DFT results

Formula	System	Method	Remark	min E$_{seg}$ vs. substitutional solute in bulk WSi$_{2}$ (E$_{seg}$ < 0: segregation favored) [eV]
B-for-Si substitution at the (211) twin boundary in C11b WSi$_{2}$	0.85 nm² per solute atom	GGA-PBEsol	not checked against measurements	-1.12